Computed values

According to evGW0 from r²SCAN, tetragonal Mg$_{2}$SeS (P4/mmm) has a lowest direct quasiparticle bandgap at the evGW₀ level of 4.26 eV.

According to evGW0 from r²SCAN, ZnGeN2 (Pmc21) has a lowest direct quasiparticle bandgap at the evGW₀ level of 3.14 eV. Experiment gives ZnGeN2 (Pna21) a band gap of 3.4 eV (direct).